First-principles data

Calculations on δ-CsPbI3 (Pnma) (based on the r²SCAN-rVV10 crystal structure) with HSE06 with spin-orbit coupling yield a theoretical band-gap energy of 2.49 eV.
Calculations on Sm4GaSbS9 (Aea2) with HSE06, corrected for spin-orbit coupling (remark: 4f levels left out) yield a theoretical band-gap energy of 3.04 eV. Experiment gives it a band gap of 2.23 eV (orthorhombic).